formula & space group & case & theory & result & observed \\
\hline
SrSnO$_{3}$ & Imma, no. 74 & - & DFT (PBEsol) & formation energy -2.33 eV per atom & - \\
2H-AlP & - & - & DFT (PBEsol) & Debye temperature from elastic wave velocities 524.5 K & AlP (F-43m): Debye temperature 687 K (300 K) \\
TaVMo & P3m1, no. 156 & - & DFT (PBE) & formation energy -0.06 eV per atom & - \\
Zr$_{4}$Ti$_{3}$N$_{7}$ & C2/m, no. 12 & - & DFT (PBEsol) & mean atomic volume 10.8 Å³/atom & - \\
In$_{3}$Al$_{3}$N$_{5}$P & P3m1, no. 156 & - & DFT (PBEsol) & average DOS within approximately ±0.4 eV of the Fermi level 0.162 states/eV per atom & - \\
GaSb & - & - & CHGNet 0.3.0+D3(BJ) (machine-learned potential) & mean atomic volume 28.3 Å³/atom & - \\
Zr$_{2}$PtNiGe$_{2}$ & P-4m2, no. 115 & on the lattice of Ti2PtNiGe2 & DFT (r2SCAN) & average nearest-neighbor distance 2.472 Å; avg. NN distance at the Zr site (10 neighbors) 2.743 Å & - \\
ordered Sc$_{0.25}$In$_{0.25}$Ga$_{0.25}$Al$_{0.25}$N & Pm, no. 6 & - & PET-OMAD-S (machine-learned potential) & mean atomic volume 12.7 Å³/atom & - \\